Within DFT (r2SCAN), Sr2MgTe3 (space group P-3m1) (P3m1 order with 17% unlike pairs) is found to have a total energy minus that of the P-3m1 configuration in which 33% of pairs are unlike of 5.003 meV per atom.
Within TPSS, Pb3S2Te (space group P-3m1) (P-3m1 order with 17% unlike pairs) (remark: doubtful: it includes the strain energy of another functional's geometry) is found to have a total energy minus that of the P-3m1 configuration in which 33% of pairs are unlike of 0.979 meV per atom.